DFT results

compound; space group; theory; formation enthalpy [eV per atom]; observed
monoclinic BaCO3; P21/m; r²SCAN; -2.44; BaCO3 (witherite, Pnma): formation enthalpy -1216.3 kJ/mol (298 K)
LaSnY2; P4/mmm, No. 123; r²SCAN; -0.46; -
Al4RuSr; Pmma, No. 51; r²SCAN; -0.45; -
CaMgO8S2; P-3m1, No. 164; r²SCAN; -2.22; -
Co2O8P2Ra; R-3, No. 148; r2SCAN+U; -2.45; -
Mg30NbO32Zn; P4/mmm, No. 123; r²SCAN; -2.86; -
NiRbTe3U; P21/m, No. 11; r2SCAN+rVV10; -0.84; -
Al3Au2PdZr3; P-62m, No. 189; r²SCAN; -0.78; -
IrSi2Zr2; Immm, No. 71; r²SCAN; -1.08; -
IrNdSi3; I4mm, No. 107; r²SCAN; -0.86; -
Rh2Ti; Cmmm, No. 65; r²SCAN; -0.76; -
In4Pd3RhSr2; P-4m2, No. 115; r²SCAN; -0.64; -
C14H28N4O18S2V2; P-1; r2SCAN+rVV10; -0.80; -
Bi2Sn3S8; C2/m; r2SCAN+rVV10; -0.38; -
Br6IPbRb2; P-1, No. 2; r2SCAN+rVV10; -1.07; -
Cl6KP; F-43m, No. 216; r2SCAN+rVV10; -1.16; -
ZrGa2Al; I-4m2; r²SCAN; -0.53; -
Ir2Mg5Rh; Pbam, No. 55; r²SCAN; -0.35; -
La3Zn2Al; P4/mmm; r²SCAN; -0.34; -
Sc12Co6Cu; Im-3; r²SCAN; -0.13; -
BiRbS4Si; P21/c, No. 14; r2SCAN+rVV10; -0.94; -
C14H12BBrN2O2; C2/m; r2SCAN+rVV10; -0.21; -
EuNiOSe; P4/nmm, No. 129; r²SCAN; -1.82; -
PtSi2; Pnnm, No. 58; r²SCAN; -0.42; -
Li6MgPb2; P-3m1, No. 164; r²SCAN; -0.34; -
Am4OBr6; P63mc; r2SCAN+rVV10; -2.26; -
Bi4RbS6; Cmcm, No. 63; r2SCAN+rVV10; -0.57; -
Br6ClSTa3; P3m1, No. 156; r2SCAN+rVV10; -1.15; -
beta-K2SO4-type Cs2O4Se; Pnma, No. 62; r²SCAN; -1.56; formation enthalpy -272.34 kcal/mol, or -1.6871 eV/atom (298 K)
Cl4Li6O; R-3c, No. 167; r²SCAN; -2.00; -
AuSSn2; R-3m, No. 166; r²SCAN; -0.21; -
SmPtGe; Pmmn; r²SCAN; -1.22; -